Br$_{4}$MnRb$_{2}$ in I4/mmm was studied in r²SCAN (remark: not the ground state), where its magnetization M equals 0.71 μB per atom.

Within GGA-PBEsol, Fe$_{2}$OS$_{3}$Zn$_{2}$ in C222 is found to have a magnetization M of 0.00 μB per atom.